Simulation summary

We ran r2SCAN on Ti substituting for Ir in NaBaIrH6 (F-43m) (1 in 4) and found that its total spin magnetic moment of the cell is 0.999 μB and its maximum site-projected spin moment is 0.756 μB.